DFT-PBEsol predicts that the WRhNi₆(100) surface in I4/mmm (3.6 Å film) has a mean distance to the closest neighbouring atom of 2.353 angstrom, a slab thickness between the outermost nuclei of 2.446 angstrom and a shortest interatomic distance of 2.320 angstrom. DFT-PBEsol gives a (112̄0) slab of InAl₂NAs₂ (about 8 Å thick (on the ordered crystal's own axes), with Sb for the outermost As) a mean distance to the closest neighbouring atom of 2.203 angstrom, a geometric thickness (center to center of the outermost atoms) of 7.262 angstrom and a distance from a substituent to the closest unsubstituted atom of the slab of 2.599 angstrom. DFT-r2SCAN gives Mn₂CoNi in C2/m a vt (polycrystal) of 3.876 km/s and a ΘD (elastic) of 594.0 K. r²SCAN+rVV10+SOC predicts that the La₃GeN(100) surface in P4/mbm (10.5 Å film) has a density of states within about 0.2 eV of the Fermi energy of 0.811 states/eV per atom.